First-principles data

the aqueous conversion of [Cd(C2H3O2)(H2O)5]⁺ (octahedral, singlet, ligand bound by 1 carboxyl O) to [Cd(C2H3O2)(H2O)6]⁺ (capped octahedral, singlet, ligand bound by 1 carboxyl O) (balanced by liquid water; ligand, in any protonation state: acetate) was studied in ωB97M-V/SMD//B3LYP-D4 with 12 explicit outer waters and a learned potential's vibrations (remark: not checked against measurements; unsure by about 10 kJ/mol), where its standard Gibbs free energy change at 25 °C equals 25.0 kJ/mol.
A C atom (bonded to 2 O and C, and to Si of the surface) of intact adsorbed EtCOOH on pristine (010) facet of Pnma NiSi (smallest lattice constant b) (coverage 0.89 per nm²) was studied in r²SCAN ΔSCF on r²SCAN+rVV10 geometries (remark: not checked against measurements; the thin slab distorts; the surface is metastable, as it has a lower form; at best metastable, as a reacted form is lower; a bond of the surface opens), where its C 1s CLS (reference: C bonded to 2 O and C in gas-phase C2H5CO2H, work function φ of the adsorbate-free surface added) equals -3.56 eV, its initial-state part of the C 1s shift (relative to C bonded to 2 O and C in gaseous EtCOOH, after adding the adsorbate-free surface's work function) equals 0.07 eV and its final-state (screening) part of the C 1s shift (relative to C bonded to 2 O and C in gaseous EtCOOH, after adding the adsorbate-free surface's work function) equals -3.63 eV.
Within rev-vdW-DF2, Hf(NH3)Br3 on the Hf/N-terminated (100) surface of HfN (remark: the program warned about an electronic state) is found to have an adsorbate net charge from Bader charge analysis of -0.51 e, a Δφ on adsorption at 1.03 nm² per adsorbate of -0.12 eV and a highest-frequency harmonic mode of the adsorbate of 3433 cm^-1.
Within DFT-LDA, the nonpolar Pbcn phase of HfO2 with 6.25% cation-site La and 3.12% anion-site F substitution (stress-free, one quasi-random Hf30La2O62F2 cell) (remark: not checked against measurements) is found to have an energy relative to the polar orthorhombic Pca2_1 phase of 111.0 meV per formula unit.
Within ωB97X-D3(BJ), gaseous Mo(MeCp)(CO)(NO) is found to have a total dipole moment of 4.03 D.
Within transition-state theory on RPBE with r²SCAN+rVV10's prefactor, an isolated Cu adatom on Cu(111) with 0.25 ML of Ag substituted into the surface layer (remark: not checked against measurements; the added element's arrangement is assumed; the prefactor is assumed, and may be tenfold off) is found to have an exchange frequency per pathway with a surface atom at 25 °C of 0.0058 s⁻¹, an exchange frequency per pathway with a surface atom at 100 °C of 5.4 s⁻¹, an exchange frequency per pathway with a surface atom at 250 °C of 13000 s⁻¹ and an exchange frequency per pathway with a surface atom at 400 °C of 1e+06 s⁻¹.
a N3≡Si• dangling bond near the Si3N4/GaN polar-face interfaces (1.0 Å into the amorphous Si3N4 from interface 2, the N face, (000-1), of GaN against Si3N4, total charge 0, reaction: Si• + HF → Si-F + H) was studied in RPBE (remark: one path at one site in one model; the released atom ends up bonded, not free; not checked against measurements), where its relative energy of the initial state (zero: separated neutral dangling bond and HF gas molecule) equals 0.37 eV, its transition-state energy relative to the isolated neutral dangling bond and gas-phase HF equals 0.62 eV and its reaction energy from isolated reactants to isolated products equals -0.23 eV.
Within r²SCAN+rVV10, one Xe atom in low-density a-SiO2 (at one cell's bottleneck, in a ring of 10 Si and 10 O atoms, centred 2.88 Å from the nearest atom of the undisturbed glass, closest contact Xe to O 3.08 Å, at the transition state) (remark: the glass is a bond-switching model; the top is approximate, as no saddle converged) is found to have a largest harmonic wavenumber of the guest species with the host immobilized of 100 cm^-1 and a harmonic wavenumber ν̃ of the 2nd highest guest mode in a rigid glass matrix of 60 cm^-1.